Simulation summary

- amorphous Si2N2O with surface coverages of 1.7 nm⁻² for NH2, 3.4 nm⁻² for OH and 3.4 nm⁻² for NH, reaction N-H* + Si3H8 → N-SiH2(SiH3)* + SiH4, slab cell with a surface area of 1.18 nm²: r2SCAN+rVV10 (remark: one patch of a glass that a learned potential made; the slab has a lower form) H-Si distance at the transition state (a bond that the reaction forms) 2.51 Å, Si-N distance at the transition state (a bond that the reaction forms) 1.87 Å, N-H distance at the transition state (a bond that the reaction breaks) 1.04 Å, Si-Si distance at the transition state (a bond that the reaction breaks) 3.08 Å, lower bound on the transition state's imaginary frequency 75 cm-1
- bare α-Al2O3(0001), O atom (bonded to Mo, and to Al of the surface) of intact adsorbed MoOCl4, coverage 0.73 per nm²: r2SCAN ΔSCF on r2SCAN+rVV10 geometries (remark: its lab check passed, but had no case like this; partly dissociated, with a bond stretched by over 18%; a bond of the surface opens; less sure, as electrons probably drifted into a level that the hole pulls down) core-level O 1s binding energy (from the vacuum level of the adsorbate-free surface, calibrated to one measured line) 537.37 eV, core-level O 1s binding-energy shift (relative to the substrate's own line) 2.03 eV, final-state (screening) part of the O 1s shift (relative to the substrate's own line) -1.44 eV
- trimethyl(pyrrolidino)silane adsorbed on bare Ru(0001), adsorbed without dissociation, 0.99/nm²: r2SCAN+rVV10 net Bader charge on the adsorbate 0.02 e, work function change on adsorption -1.73 eV
- *SiH3Cl → *SiH3 + *Cl on NiSi2(111) (Si-terminated): optB88-vdW//rev-vdW-DF2 (remark: not checked against measurements) reaction energy (each species adsorbed separately) -0.88 eV
- single antimony solute atom on a substitutional site 3.7 Å below the (110) surface of copper: rev-vdW-DF2 height of Sb above the clean surface's top atoms -3.65 Å, displacement of Sb from the lattice site 0.09 Å, distance from Sb to the nearest Cu 2.61 Å, Bader charge of Sb 0.16 e, largest displacement of a host atom 0.25 Å
- bare W(110) slab, surface W atom (bonded to 10 W, and to F of the adsorbate; level with the adsorbate-free surface's top heavy atom; one of 2 alike) beside reacted hexafluorobutadiene (split into 3 × F (on W) and C4F3 (on W)), coverage 0.88 × 10¹⁴ cm⁻²: r2SCAN+rVV10 (remark: other products may be lower) shortest bond length W-W 2.63 Å, longest bond length W-W 3.22 Å, bond length W-F (to the adsorbate) 2.08 Å
- gaseous [V(NCO)4]2: ωB97M(2)//PBE0-D3(BJ) (remark: a ground state's spin is unsure) energy of the broken-symmetry singlet relative to the triplet 0.3 kJ/mol
- reaction Ir(acac)3* → Ir(CH3C(O)CC(CH3)O)(acac)2* + H* on Ir(111) precovered with 1.9 acac per nm², 1.61 nm² cell, acac: acetylacetonate: rev-vdW-DF2 (remark: this method missed its lab check on clean surfaces' barriers; the barrier may be too high, as the path starts above the reactants' lowest state; any barrier to entering the layer is left out) energy of the transition state relative to the gas-phase reactant -0.16 eV